Al5Ga4Sb9 (I-4m2) | r2SCAN+rVV10 | cell volume per atom: 28.9 Å3/atom
Al3Ir8Fe3Li2 (Pm-3m) | r2SCAN meta-GGA | cell volume per atom: 13.1 Å3/atom
AuTi3Cl5 (Cm) | rev-vdW-DF2 | magnetic moment: 0.00 Bohr magnetons per atom
Mo3Mg3O8 (P21) | r2SCAN+U | volumetric mass density: 4.98 g/cc | formation energy with respect to competing phases: 17 meV/atom